First-principles data

ordered Ga0.4Al0.6P (#160), Si at the Ga position (site 1 of 2), 16.7% Si substitution / GGA-PBEsol / calculated widest band gap in the vicinity of the Fermi level: 1.247 eV / calculated HOMO-LUMO gap: 0.000 eV
Sc3RhGaAl2Sn2, (010)-oriented slab, ~12 Å thick ({10-10} of the parent hexagonal lattice), outermost Sc replaced by Mg / GGA-PBEsol / electronic density of states near the Fermi level (within about 0.2 eV): 0.441 states/eV per atom
Ti5Ge3 (P63/mcm), Mn substituting for Ge, 1 in 12 / GGA-PBEsol / substitution energy: 2.3 eV
MgPd7As2Te2 (I4/mmm), P substituting for As, 1 in 4 / r²SCAN / a: 3.941 angstrom / cell parameter along the c axis: 29.10 angstrom / mean dopant-site bond length (CN = 5): 2.326 angstrom / relative variation of the volume per atom: -0.999 %
Sc5GeTe4 (100) surface (#87), slab thickness = 9.1 Å / LDA (remark: doubtful: it includes the strain energy of another functional's geometry) / E_surf: 1.0 J/m2
AuGaS2 (010) surface (#9), slab thickness = 16.8 Å / HISS (remark: doubtful: it includes the strain energy of another functional's geometry) / E_surf: 0.3 J/m2
Ni3In (#194), Ta at the In position, substitution level 1/6 / HSE12 (remark: doubtful) / total magnetization of the cell: 10.73 μ_B
HfZrCS (#160), neutral Zr vacancy, supercell of 28 atoms / r²SCAN / mean outward NN displacement Δr around the defect: 0.094 angstrom / largest displacement of a host atom: 0.098 angstrom
NaAlH4 (#88) / evGW0@PBEsol / calculated minimum direct band gap: 7.313 eV
GaAlS2Se (Cm) / PET-OMat-S+D3(BJ) (machine-learned potential) / heat of formation: -0.9 eV per atom
CaPt3P (#6), neutral P vacancy, 30-atom host supercell, chemical potentials taken from the elemental phases / GGA-PBEsol / formation enthalpy: 2.5 eV
In6GaNAs6 (#8), neutral In vacancy (site 5 of 6), 42-atom host supercell, chemical potentials taken from the elemental phases / GGA-PBEsol / formation enthalpy: 2.7 eV